r2SCAN-D4//ωB97X-D3(BJ) predicts that dissociative electron capture by gaseous IrO(OH)2 to give Ir(OH)2⁻ and atomic oxygen (remark: not checked against measurements) has a thermochemical threshold energy at 0 K of 3.46 eV.

r2SCAN+rVV10 predicts that interstitial N at the coincidence interface of Si-terminated CoSi2(111) with two sheets of graphene (one solute atom per 1.10 nm², matched at 3:7 surface cells, rotated by 10.9°, graphene strained by 0.1% and 0.1%) (remark: the same calculation in r2SCAN missed its lab check; an idealized interface, with no sites tried inside the graphene) has a Rice-Wang change in the work of separation per solute atom (negative if embrittling) (solute on the graphene fracture surface) of 4.04 eV and a change in the work of separation per area (solute on the graphene fracture surface) of 0.59 J/m².

rev-vdW-DF2 predicts that the splitting of adsorbed BH2N(C(CH3)(NCH3))(CH3) into surface-bound BH2 and N,N'-dimethylacetamidinate fragments on the (111) face of nickel (Me-amd: N,N'-dimethylacetamidinate) (remark: not checked against measurements) has a reaction energy (each species adsorbed separately) of 0.61 eV.

PBEsol on r2SCAN geometries predicts that interstitial Al in amorphous CaMgSi2O6 (charge +2, Fermi level at mid-gap, mean over cells' lowest sites) (remark: not checked against measurements; a learned potential made the glass; charge or spin leaves the guest in some cells) has a solution energy (against bulk Al) of -0.85 eV and a solution energy (against a free Al atom) of -4.66 eV.